| crystal | space group | system | method | result |
|---|---|---|---|---|
| ordered Mg₀.₅Cd₀.₅S | No. 115 | - | AMSET without the carriers' screening of phonons (r²SCAN's bands fitted to HSE06's, with spin-orbit coupling) | mobility of electrons at 600 K by AMSET 47 cm²/(V s); peak power factor with electrons at 600 K by AMSET 2.9 μW/(cm K²); Seebeck coefficient with 10¹⁹ electrons per cm³ at 600 K by AMSET -206 μV/K; peak figure of merit with electrons at 600 K for an assumed lattice 0.15; mobility of electrons at 600 K by AMSET along the second-best axis 48 cm²/(V s); rate at which polar phonons scatter electrons in the pure crystal at 600 K 143.6 per ps |
| olivine-type Mg₂SiS₄ | No. 62 | - | AMSET without the carriers' screening of phonons (r²SCAN's bands fitted to HSE06's, with spin-orbit coupling) | mobility of electrons at 600 K by AMSET 16 cm²/(V s); peak power factor with electrons at 600 K by AMSET 3.2 μW/(cm K²); Seebeck coefficient with 10¹⁹ electrons per cm³ at 600 K by AMSET -291 μV/K; peak figure of merit with electrons at 600 K for an assumed lattice 0.15; mobility of electrons at 600 K by AMSET along the second-best axis 19 cm²/(V s); rate at which polar phonons scatter electrons in the pure crystal at 600 K 222.0 per ps |
| Cu₂ZnSiTeSe₃ | No. 1 | temperature: 600, bands: hse06, carriers: electrons, doping: 19 | AMSET without the carriers' screening of phonons (r²SCAN's bands fitted to HSE06's, with spin-orbit coupling) | mobility of electrons at 600 K by AMSET 237 cm²/(V s); mobility of electrons at 600 K by AMSET along the second-best axis 238 cm²/(V s); share of polar phonons in the pure crystal's scattering of electrons at 600 K 91 %; rate at which polar phonons scatter electrons in the pure crystal at 600 K 31.6 per ps; mobility with 10¹⁹ electrons per cm³ at 600 K by AMSET 136 cm²/(V s); conductivity with 10¹⁹ electrons per cm³ at 600 K by AMSET 218 S/cm |
| AuGaTeS | No. 9 | - | AMSET without the carriers' screening of phonons (r²SCAN's bands fitted to HSE06's, with spin-orbit coupling) | mobility of electrons at 600 K by AMSET 71 cm²/(V s); peak power factor with electrons at 600 K by AMSET 19.6 μW/(cm K²); Seebeck coefficient with 10¹⁹ electrons per cm³ at 600 K by AMSET -345 μV/K; peak figure of merit with electrons at 600 K for an assumed lattice 0.72; mobility of electrons at 600 K by AMSET along the second-best axis 67 cm²/(V s); rate at which polar phonons scatter electrons in the pure crystal at 600 K 57.3 per ps |
| Na2SiSe3 | Cmc21 | - | AMSET without the carriers' screening of phonons (r²SCAN's bands fitted to HSE06's, with spin-orbit coupling) | mobility of electrons at 600 K by AMSET 8 cm²/(V s); peak power factor with electrons at 600 K by AMSET 3.4 μW/(cm K²); Seebeck coefficient with 10¹⁹ electrons per cm³ at 600 K by AMSET -363 μV/K; peak figure of merit with electrons at 600 K for an assumed lattice 0.18; mobility of electrons at 600 K by AMSET along the second-best axis 8 cm²/(V s); rate at which polar phonons scatter electrons in the pure crystal at 600 K 305.5 per ps |
| In₂Te₂Se | No. 9 | - | AMSET without the carriers' screening of phonons (r²SCAN's bands fitted to HSE06's, with spin-orbit coupling) | mobility of electrons at 600 K by AMSET 115 cm²/(V s); peak power factor with electrons at 600 K by AMSET 5.8 μW/(cm K²); Seebeck coefficient with 10¹⁹ electrons per cm³ at 600 K by AMSET -174 μV/K; peak figure of merit with electrons at 600 K for an assumed lattice 0.21; mobility of electrons at 600 K by AMSET along the second-best axis 105 cm²/(V s); rate at which polar phonons scatter electrons in the pure crystal at 600 K 78.4 per ps |
| beta-potassium silanide | - | - | AMSET without the carriers' screening of phonons (r²SCAN's bands fitted to HSE06's, with spin-orbit coupling) | mobility of electrons at 600 K by AMSET 4 cm²/(V s); peak power factor with electrons at 600 K by AMSET 4.3 μW/(cm K²); Seebeck coefficient with 10¹⁹ electrons per cm³ at 600 K by AMSET -407 μV/K; peak figure of merit with electrons at 600 K for an assumed lattice 0.19; mobility of electrons at 600 K by AMSET along the second-best axis 3 cm²/(V s); rate at which polar phonons scatter electrons in the pure crystal at 600 K 434.3 per ps |
| Li₂SiSe₃ | No. 9 | - | AMSET without the carriers' screening of phonons (r²SCAN's bands fitted to HSE06's, with spin-orbit coupling) | mobility of electrons at 600 K by AMSET 3 cm²/(V s); peak power factor with electrons at 600 K by AMSET 5.9 μW/(cm K²); Seebeck coefficient with 10¹⁹ electrons per cm³ at 600 K by AMSET -516 μV/K; peak figure of merit with electrons at 600 K for an assumed lattice 0.30; mobility of electrons at 600 K by AMSET along the second-best axis 2 cm²/(V s); rate at which polar phonons scatter electrons in the pure crystal at 600 K 270.1 per ps |
| imiterite Ag₂HgS₂ | - | - | AMSET without the carriers' screening of phonons (r²SCAN's bands fitted to HSE06's, with spin-orbit coupling) | mobility of electrons at 600 K by AMSET 64 cm²/(V s); peak power factor with electrons at 600 K by AMSET 4.3 μW/(cm K²); Seebeck coefficient with 10¹⁹ electrons per cm³ at 600 K by AMSET -200 μV/K; peak figure of merit with electrons at 600 K for an assumed lattice 0.21; mobility of electrons at 600 K by AMSET along the second-best axis 60 cm²/(V s); rate at which polar phonons scatter electrons in the pure crystal at 600 K 127.5 per ps |
| chalcopyrite ZnSiAs2 | I-42d | - | AMSET without the carriers' screening of phonons (r²SCAN's bands fitted to HSE06's, with spin-orbit coupling) | mobility of electrons at 600 K by AMSET 202 cm²/(V s); peak power factor with electrons at 600 K by AMSET 65.8 μW/(cm K²); Seebeck coefficient with 10¹⁹ electrons per cm³ at 600 K by AMSET -386 μV/K; peak figure of merit with electrons at 600 K for an assumed lattice 1.69; mobility of electrons at 600 K by AMSET along the second-best axis 207 cm²/(V s); rate at which polar phonons scatter electrons in the pure crystal at 600 K 21.9 per ps |
| ordered Mg₀.₅Hg₀.₅Te | No. 122 | temperature: 600, bands: hse06, carriers: electrons, doping: 19 | AMSET without the carriers' screening of phonons (r²SCAN's bands fitted to HSE06's, with spin-orbit coupling) | mobility of electrons at 600 K by AMSET 104 cm²/(V s); mobility of electrons at 600 K by AMSET along the second-best axis 103 cm²/(V s); share of polar phonons in the pure crystal's scattering of electrons at 600 K 98 %; rate at which polar phonons scatter electrons in the pure crystal at 600 K 114.5 per ps; mobility with 10¹⁹ electrons per cm³ at 600 K by AMSET 84 cm²/(V s); conductivity with 10¹⁹ electrons per cm³ at 600 K by AMSET 135 S/cm |
| ordered AlAs₀.₅P₀.₅ | No. 160 | - | AMSET without the carriers' screening of phonons (r²SCAN's bands fitted to HSE06's, with spin-orbit coupling) | mobility of electrons at 600 K by AMSET 120 cm²/(V s); peak power factor with electrons at 600 K by AMSET 24.5 μW/(cm K²); Seebeck coefficient with 10¹⁹ electrons per cm³ at 600 K by AMSET -341 μV/K; peak figure of merit with electrons at 600 K for an assumed lattice 0.89; mobility of electrons at 600 K by AMSET along the second-best axis 121 cm²/(V s); rate at which polar phonons scatter electrons in the pure crystal at 600 K 39.0 per ps |
| ordered CuIn₀.₅Al₀.₅SeS | No. 1 | - | AMSET without the carriers' screening of phonons (r²SCAN's bands fitted to HSE06's, with spin-orbit coupling) | mobility of electrons at 600 K by AMSET 149 cm²/(V s); peak power factor with electrons at 600 K by AMSET 6.1 μW/(cm K²); Seebeck coefficient with 10¹⁹ electrons per cm³ at 600 K by AMSET -186 μV/K; peak figure of merit with electrons at 600 K for an assumed lattice 0.30; mobility of electrons at 600 K by AMSET along the second-best axis 154 cm²/(V s); rate at which polar phonons scatter electrons in the pure crystal at 600 K 53.9 per ps |
| AlSiP | No. 160 | - | AMSET without the carriers' screening of phonons (r²SCAN's bands fitted to HSE06's, with spin-orbit coupling) | mobility of electrons at 600 K by AMSET 176 cm²/(V s); Seebeck coefficient with 10¹⁹ electrons per cm³ at 600 K by AMSET -437 μV/K; mobility of electrons at 600 K by AMSET along the second-best axis 242 cm²/(V s); rate at which polar phonons scatter electrons in the pure crystal at 600 K 18.2 per ps; share of polar phonons in the pure crystal's scattering of electrons at 600 K 66 %; conductivity with 10¹⁹ electrons per cm³ at 600 K by AMSET 147 S/cm |
| Cu₂CdSiTe₂Se₂ | No. 42 | - | AMSET without the carriers' screening of phonons (r²SCAN's bands fitted to HSE06's, with spin-orbit coupling) | mobility of electrons at 600 K by AMSET 179 cm²/(V s); Seebeck coefficient with 10¹⁹ electrons per cm³ at 600 K by AMSET -233 μV/K; mobility of electrons at 600 K by AMSET along the second-best axis 164 cm²/(V s); rate at which polar phonons scatter electrons in the pure crystal at 600 K 44.1 per ps; share of polar phonons in the pure crystal's scattering of electrons at 600 K 91 %; conductivity with 10¹⁹ electrons per cm³ at 600 K by AMSET 208 S/cm |
| K2ZrTe3 | P21/c | - | AMSET without the carriers' screening of phonons (r²SCAN's bands fitted to HSE06's, with spin-orbit coupling) | mobility of electrons at 600 K by AMSET 10 cm²/(V s); peak power factor with electrons at 600 K by AMSET 5.6 μW/(cm K²); Seebeck coefficient with 10¹⁹ electrons per cm³ at 600 K by AMSET -390 μV/K; peak figure of merit with electrons at 600 K for an assumed lattice 0.29; mobility of electrons at 600 K by AMSET along the second-best axis 2 cm²/(V s); rate at which polar phonons scatter electrons in the pure crystal at 600 K 299.6 per ps |
| BiIn₃S₆ | No. 11 | - | AMSET without the carriers' screening of phonons (r²SCAN's bands fitted to HSE06's, with spin-orbit coupling) | mobility of electrons at 600 K by AMSET 3 cm²/(V s); peak power factor with electrons at 600 K by AMSET 2.5 μW/(cm K²); Seebeck coefficient with 10¹⁹ electrons per cm³ at 600 K by AMSET -419 μV/K; peak figure of merit with electrons at 600 K for an assumed lattice 0.14; mobility of electrons at 600 K by AMSET along the second-best axis 1 cm²/(V s); rate at which polar phonons scatter electrons in the pure crystal at 600 K 416.9 per ps |
| Cu2ZnGeTeS3 | Cm | - | AMSET without the carriers' screening of phonons (r²SCAN's bands fitted to HSE06's, with spin-orbit coupling) | mobility of electrons at 600 K by AMSET 170 cm²/(V s); peak power factor with electrons at 600 K by AMSET 12.7 μW/(cm K²); Seebeck coefficient with 10¹⁹ electrons per cm³ at 600 K by AMSET -236 μV/K; peak figure of merit with electrons at 600 K for an assumed lattice 0.50; mobility of electrons at 600 K by AMSET along the second-best axis 175 cm²/(V s); rate at which polar phonons scatter electrons in the pure crystal at 600 K 37.5 per ps |
| MgCd₂S₃ | No. 36 | - | AMSET without the carriers' screening of phonons (r²SCAN's bands fitted to HSE06's, with spin-orbit coupling) | mobility of electrons at 600 K by AMSET 52 cm²/(V s); peak power factor with electrons at 600 K by AMSET 3.1 μW/(cm K²); Seebeck coefficient with 10¹⁹ electrons per cm³ at 600 K by AMSET -202 μV/K; peak figure of merit with electrons at 600 K for an assumed lattice 0.16; mobility of electrons at 600 K by AMSET along the second-best axis 53 cm²/(V s); rate at which polar phonons scatter electrons in the pure crystal at 600 K 132.1 per ps |
| AgZn₃InS₅ | No. 1 | - | AMSET without the carriers' screening of phonons (r²SCAN's bands fitted to HSE06's, with spin-orbit coupling) | mobility of electrons at 600 K by AMSET 78 cm²/(V s); peak power factor with electrons at 600 K by AMSET 3.7 μW/(cm K²); Seebeck coefficient with 10¹⁹ electrons per cm³ at 600 K by AMSET -192 μV/K; peak figure of merit with electrons at 600 K for an assumed lattice 0.19; mobility of electrons at 600 K by AMSET along the second-best axis 78 cm²/(V s); rate at which polar phonons scatter electrons in the pure crystal at 600 K 96.0 per ps |
| Ag₂CdGeSe₄ | No. 82 | temperature: 600, bands: hse06, carriers: electrons, doping: 19 | AMSET without the carriers' screening of phonons (r²SCAN's bands fitted to HSE06's, with spin-orbit coupling) | mobility of electrons at 600 K by AMSET 222 cm²/(V s); mobility of electrons at 600 K by AMSET along the second-best axis 216 cm²/(V s); share of polar phonons in the pure crystal's scattering of electrons at 600 K 93 %; rate at which polar phonons scatter electrons in the pure crystal at 600 K 53.7 per ps; mobility with 10¹⁹ electrons per cm³ at 600 K by AMSET 158 cm²/(V s); conductivity with 10¹⁹ electrons per cm³ at 600 K by AMSET 254 S/cm |
| Sr₅P₈ | No. 12 | - | AMSET without the carriers' screening of phonons (r²SCAN's bands fitted to HSE06's, with spin-orbit coupling) | mobility of electrons at 600 K by AMSET 8 cm²/(V s); peak power factor with electrons at 600 K by AMSET 9.7 μW/(cm K²); Seebeck coefficient with 10¹⁹ electrons per cm³ at 600 K by AMSET -451 μV/K; peak figure of merit with electrons at 600 K for an assumed lattice 0.46; mobility of electrons at 600 K by AMSET along the second-best axis 9 cm²/(V s); rate at which polar phonons scatter electrons in the pure crystal at 600 K 296.2 per ps |
| BaGa₂SiSe₆ | No. 1 | - | AMSET without the carriers' screening of phonons (r²SCAN's bands fitted to HSE06's, with spin-orbit coupling) | mobility of electrons at 600 K by AMSET 12 cm²/(V s); peak power factor with electrons at 600 K by AMSET 6.4 μW/(cm K²); Seebeck coefficient with 10¹⁹ electrons per cm³ at 600 K by AMSET -346 μV/K; peak figure of merit with electrons at 600 K for an assumed lattice 0.25; mobility of electrons at 600 K by AMSET along the second-best axis 5 cm²/(V s); rate at which polar phonons scatter electrons in the pure crystal at 600 K 277.1 per ps |
| beta-GaS | P63/mmc | - | AMSET without the carriers' screening of phonons (r²SCAN's bands fitted to HSE06's, with spin-orbit coupling) | mobility of electrons at 600 K by AMSET 36 cm²/(V s); peak power factor with electrons at 600 K by AMSET 23.8 μW/(cm K²); Seebeck coefficient with 10¹⁹ electrons per cm³ at 600 K by AMSET -424 μV/K; peak figure of merit with electrons at 600 K for an assumed lattice 0.85; mobility of electrons at 600 K by AMSET along the second-best axis 40 cm²/(V s); rate at which polar phonons scatter electrons in the pure crystal at 600 K 91.5 per ps |